Simulation summary

| Compound | Case | Theory | ΔZPE‡ [eV] | Change in zero-point energy on reaction to the separated products [eV] |
|---|---|---|---|---|
| otherwise chlorine-covered silicon (001)-(2×1) surface with SB steps in the rebonded configuration | reaction H* + H* → H2(g) (recombinative desorption) at two neighbouring rebonded atoms at a step's foot (Si-H and Si-H), 4.73 nm² supercell | r2SCAN+rVV10 | -0.10 | -0.16 |